Calculated properties

Pt interface diffusion at the Cu(111) ∥ β-Si3N4(0001) CSL interface (9:1 lattice match, 0° rotation, strains of -0.3% and -0.3% in Si3N4) was studied in r2SCAN meta-GGA (remark: this method missed its lab check; an idealized interface), where its energy of substitutional Pt relative to the lowest-energy Pt configuration there equals 0.00 eV, its relative energy of the substitutional Pt–vacancy pair on Cu sites, referenced to the most stable Pt state there equals 0.70 eV and its Pt interstitial(cy) energy relative to the Pt ground-state configuration there equals 0.50 eV.
Within r2SCAN meta-GGA, volume diffusion of Pt in fcc Rh (remark: this method missed its lab check) is found to have an energy of substitutional Pt relative to the lowest-energy Pt configuration there of 0.00 eV and a relative energy of the substitutional Pt–vacancy pair on Rh sites, referenced to the most stable Pt state there of 1.69 eV.
Within r2SCAN meta-GGA, Pt diffusion in bulk hcp Ru (remark: this method missed its lab check) is found to have an energy of substitutional Pt relative to the lowest-energy Pt configuration there of 0.00 eV and a relative energy of the substitutional Pt–vacancy pair on Ru sites, referenced to the most stable Pt state there of 2.60 eV.